DFT results

We ran HISS on V_Ga near the Al2O3/In0.5Ga0.5As(110) interface (9.1 Å from interface 2 on the In0.5Ga0.5As side, lower In0.5Ga0.5As (110) abutting Al2O3, 4×As coordination) (remark: one site in one model; a metastable level in HSE06; the defect moves or rebonds away from this site; the same calculation in HSE06 missed its lab check) and found that its +3/+2 trap level above the In0.5Ga0.5As valence band edge is 0.28 eV and its 0/-1 trap level above the In0.5Ga0.5As valence band edge is 0.68 eV.